Simulation summary

Q: What does DFT (r2SCAN) give for Na2IrO4 [Pbam]?
A: The ΔH_f is -1.3 eV/atom.

Q: What does DFT (r2SCAN) give for monoclinic Ni₃Se₄O₁₀Cl₂ [C2/m]?
A: The ΔH_f is -0.9 eV/atom.

Task: estimate the hybrid DFT (HSE06) result for trigonal B₂PS [P-3m1].
Answer: ΔH_f -0.4 eV/atom

Q: What does DFT (r2SCAN) give for tetragonal Cs₂NaLaP₂ [P-4m2]?
A: The ΔH_f is -0.9 eV/atom.

Task: estimate the r2SCAN+U result for rhombohedral LiVCl₃ [R3c].
Answer: ΔH_f -1.8 eV/atom

Q: What does DFT (r2SCAN) give for CaAgSeF [P4/nmm]?
A: The ΔH_f is -2.2 eV/atom.

Task: estimate the DFT (r2SCAN) result for Cs2Ba2PtPo2 [R-3m].
Answer: ΔH_f -1.1 eV/atom

Task: estimate the DFT-PBE result for tetragonal LaVN₂ [P4/mmm].
Answer: ΔH_f -1.1 eV/atom

Task: estimate the DFT (r2SCAN) result for orthorhombic K₂PdSb₂ [Cmcm].
Answer: ΔH_f -0.6 eV/atom

Task: estimate the DFT (r2SCAN) result for monoclinic V₆S₅Cl₂ [Cm].
Answer: ΔH_f -1.4 eV/atom

Q: What does r2SCAN+rVV10 give for hexagonal CaMnVTe₃ [P-6m2]?
A: The ΔH_f is -1.0 eV/atom.

Q: What does DFT (r2SCAN) give for tetragonal Ca₃PrPd₂Hg₂ [P4/mmm]?
A: The ΔH_f is -0.6 eV/atom.

Q: What does DFT (r2SCAN) give for monoclinic NiAs₂ (nickel diarsenide) [C2/c]?
A: The ΔH_f is -0.2 eV/atom.

Q: What does DFT-PBEsol give for orthorhombic AgAuS [Pbcm]?
A: The ΔH_f is 0.0 eV/atom.

Q: What does DFT (r2SCAN) give for SrIr [Pnma] (no spin)?
A: The ΔH_f is -0.3 eV/atom.

Task: estimate the r2SCAN+rVV10 result for trigonal Mg(BH₄)₂ (magnesium borohydride) [P-3m1].
Answer: ΔH_f -0.1 eV/atom

Q: What does r2SCAN+rVV10 give for triclinic MnAlSb₂O₆ [P1]?
A: The ΔH_f is -2.1 eV/atom.

Task: estimate the r2SCAN+U result for orthorhombic MnV₂O₅ [Cmcm].
Answer: ΔH_f -2.4 eV/atom

Task: estimate the r2SCAN+rVV10 result for orthorhombic BaSrBi₃ [Pnna].
Answer: ΔH_f -0.9 eV/atom

Task: estimate the DFT (r2SCAN) result for GdAu2Zn [Fm-3m].
Answer: ΔH_f -0.6 eV/atom

Q: What does DFT (r2SCAN) give for Na6Li6Mg [P6/mmm]?
A: The ΔH_f is 0.1 eV/atom.

Task: estimate the DFT (r2SCAN) result for Ni3PtAl4 [P4/mmm].
Answer: ΔH_f -0.7 eV/atom

Q: What does r2SCAN+rVV10 give for hexagonal ordered ThSe₁.₅S₀.₅ [P-62m]?
A: The ΔH_f is -2.1 eV/atom.

Task: estimate the r2SCAN+rVV10 result for tetragonal Cs₂AuF₅ [P4/mmm].
Answer: ΔH_f -2.2 eV/atom

As measured, NiFe2O4 (cubic, Fd-3m) has a formation enthalpy of -1077 kJ/mol.
Task: estimate the r2SCAN+U result for inverse spinel nickel ferrite [Imma].
Answer: ΔH_f -1.5 eV/atom

Task: estimate the DFT (r2SCAN) result for tetragonal NH₄FeF₄ [I-4c2].
Answer: ΔH_f -1.6 eV/atom

Q: What does DFT (r2SCAN) give for MnRh2 [Pnma]?
A: The ΔH_f is -0.3 eV/atom.

Task: estimate the r2SCAN+rVV10 result for orthorhombic Rb₂NiP₂ [Cmcm].
Answer: ΔH_f -0.3 eV/atom

Measurements on LuF3 (Pnma) find a formation enthalpy of -1701 kJ/mol, or -4.407 eV/atom (298 K).
Task: estimate the HSE06+D3 result for LuF3 [R-3].
Answer: ΔH_f -4.1 eV/atom

Task: estimate the DFT (r2SCAN) result for monoclinic PbLa₂CoO₆ [P2₁/c].
Answer: ΔH_f -2.4 eV/atom

Experiment gives NaHS (R-3m) a formation enthalpy of -237.23 kJ/mol (298 K).
Task: estimate the DFT-PBE result for tetragonal NaHS (sodium hydrosulfide) [P4/nmm].
Answer: ΔH_f -0.7 eV/atom

Q: What does DFT (r2SCAN) give for tetragonal Fe₂NiBe₄Si₂ [I4/mmm]?
A: The ΔH_f is -0.2 eV/atom.